DFT results

At the DFT (PBEsol) level, ordered Sn0.25Si0.75 [P3m1] shows a frequency of the lowest Γ-point optical mode (negative values denote imaginary frequencies) of 64.47 cm-1. At the DFT (PBE) level, LaYLu2O6 [Pm] (+1% uniaxial strain along [100]) shows a volume of 14 Å³/atom. According to HSE06@PBE, ordered AlP0.5As0.5 [P3m1] (+1.5% biaxial strain in the (0001) plane, other dimensions held) has a calculated lowest direct bandgap of 2.811 eV. At the DFT (PBEsol) level, Al2NP [P-4m2] (+2.4% biaxial strain in the (110) plane) (remark: doubtful) shows a DOS within ~0.2 eV of E_F of 0.112 states/eV per atom.